Computed values

A Zn atom (bonded to 4 O; 2.95 Å from the defect) at an O vacancy holding one H (charge +1; as H on metal; the missing O was bonded to 1 In, 1 Ga and 1 Zn; nearest metals Ga at 1.8 Å, Zn at 2.1 Å, In at 2.4 Å, Zn at 3.0 Å and Ga at 3.5 Å) in InGaZnO₄ in the amorphous phase was studied in LAK on r²SCAN geometries (remark: such values missed their lab check; a learned potential made the glass; includes a lasting rearrangement of the glass), where its ⁶⁷Zn C_Q equals 17.9 MHz. PH adsorbed on Rh(111) was studied in r²SCAN+rVV10//rev-vdW-DF2 (remark: the same calculation in rev-vdW-DF2 missed its lab check; the slab's lower magnetic state isn't used), where its reaction energy of formation from gaseous PH₃ and gaseous H₂ equals -2.46 eV. Within ωB97M-V/SMD//B3LYP-D4 with 12 explicit outer waters, the aqueous equilibrium [Cr(H2O)6]³⁺ + HO2⁻ ⇌ [Cr(HO2)(H2O)5]²⁺ + H2O (ligand, in any protonation state: peroxide) (remark: this method missed its lab check; the method's mean absolute error on like measurements is 1.8 log units) is found to have a log₁₀ K_bind (25 °C) of 8.4 and a Δ_rG° at 25 °C of -47.8 kJ/mol. Within HSE06 ΔSCF on r²SCAN+rVV10 geometries, a Zr atom (bonded to 4 Cl, and to O of the surface) of intact adsorbed ZrCl4 on silylated SiO₂ (α-cristobalite, (101) face) with 2.4 –OSi(CH₃)₃ and 2.4 residual OH per nm² (surface coverage 0.61 nm⁻²) (remark: not checked against measurements; one of several forms of this termination; less sure for a transition metal in a compound) is found to have a Zr 3d5/2 core-level shift with respect to Zr bound to 4 Cl atoms in gaseous ZrCl₄ of -1.46 eV. La on B's site in zinc-blende BP [F-43m] (neutral, La relaxed off the site, 1e20 defects/cm³) was studied in r²SCAN + T-matrix and Boltzmann transport (remark: this method missed its lab check; rough, as an atom is too loosely held to be harmonic), where its lattice thermal conductivity suppression (1 − κ_L/κ_L,0) at 300 K equals 81 % and its defect-induced thermal resistivity at 300 K equals 8.8 m K/kW. adsorbed CH₃C(CH₂)CH₃ on Si-terminated Mo₅Si₃(110) was studied in detailed balance with unit sticking on optB88-vdW//rev-vdW-DF2 (remark: the same calculation in rev-vdW-DF2 missed its lab check on binding energies), where its common logarithm of the desorption rate coefficient k_des in s⁻¹ at 200 °C equals 3.9, its common logarithm of the desorption rate coefficient k_des in s⁻¹ at 300 °C equals 6.3 and its common logarithm of the desorption rate coefficient k_des in s⁻¹ at 400 °C equals 7.9. Within PBEsol on r²SCAN geometries, interstitial Na at the coherent twin boundary on (111) in ZnTe [F-43m] (a rotation twin, charge +1) (remark: not checked against measurements) is found to have a minimum segregation energy over sites in the planar fault, for the side of the polar fault on which the defect has the lower energy, negative if bound to the fault of -0.188 eV. one Au atom on free-standing monolayer 1H-TaS2 with two S vacancies, one in each face and as close as they can be was studied in rev-vdW-DF2 (remark: not checked against measurements; leaving the opening costs more), where its ΔE‡ for passage through the sheet, relative to the landing site equals 1.13 eV. Mo(CH₂CHCHCH₂) on the (110) surface of molybdenum was studied in optB88-vdW//rev-vdW-DF2 (remark: the same calculation in rev-vdW-DF2 missed its lab check), where its formation energy relative to Mo(s), CH₄(g) and H₂(g) equals 3.02 eV. Within r2SCAN, wurtzite Al0.75Sc0.25N with Zr on 12.5% of the cation sites and compensating vacancies on 4.17% of the cation sites (stress-free, one quasi-random Al28Sc12Zr6N48 cell) (remark: the same calculation in r2SCAN+rVV10 missed its lab check) is found to have a high-frequency relative permittivity ε_∞ perpendicular to c of 5.27 and a high-frequency dielectric constant parallel to the c axis of 5.52. an Al atom dissolved interstitially in amorphous TiSi (initial guess: largest voids, structure relaxed, mean across sites) was studied in r2SCAN (remark: this method missed its lab check; a learned potential made the glass; other atoms move most in some hops; some hops don't start from their lowest state; single hops understate the barrier to diffusion), where its single-hop diffusion barrier, easiest hop equals 1.05 eV and its solution energy at the saddle point of the lowest-barrier hop, relative to bulk Al equals 1.62 eV. Within r²SCAN+rVV10, the etch step SF4(g) → F (on 1 Hf) + SF3 (on 2 Hf and 1 O) (SF4 breaking its S-F bond) on bare monoclinic HfO2(-111) (1.31 nm² cell) is found to have a zero-point energy correction to the reaction energy, from separated reactants to product of 0.02 eV. Within PBEsol ΔSCF on r²SCAN+rVV10 geometries, an S atom (bonded to 3 O and C) of intact adsorbed MeSO3H on bare (100) face of TiN (surface coverage 0.86 nm⁻²) (remark: its lab check passed, but had no case like this; at best metastable, as a reacted form is lower) is found to have a binding energy of the S 2p3/2 photoemission line (zero at the Fermi level, calibrated using one measured line) of 169.36 eV. Within harmonic transition-state theory on r²SCAN+rVV10//rev-vdW-DF2, the reaction Al(CH2CHCH2)I* → Al(CH2CHCH2)* + I* on Al/Ni-terminated NiAl(110) (remark: the same calculation in rev-vdW-DF2 missed its lab check on barriers; only an estimate, as no saddle converged) is found to have a base-10 logarithm of the forward reaction rate constant in s⁻¹ at 200 °C of 11.7, a base-10 logarithm of the forward reaction rate constant in s⁻¹ at 300 °C of 11.9, a base-10 logarithm of the forward reaction rate constant in s⁻¹ at 400 °C of 12.0 and a log10(k_rev/s⁻¹) at 300 °C, per site at unit coverages of 10.2. Within PBE0-D3(BJ)//ωB97X-D3(BJ), the gas-phase protolysis Cu(acac)2 + HI → Cu(acac)I + Hacac (Hacac: acetylacetone (enol), acac: acetylacetonate) (remark: the same calculation in ωB97M-V missed its lab check on activation energies) is found to have a 298 K activation enthalpy for the doublet channel measured from the separated-reactant asymptote of -14.6 kJ/mol. Within r²SCAN-D4//ωB97X-D3(BJ), the gas-phase dissociative electron attachment e⁻ + TaCl4(StBu) → TaCl4 + StBu⁻ (remark: not checked against measurements) is found to have a thermochemical onset at 0 K of 0.84 eV.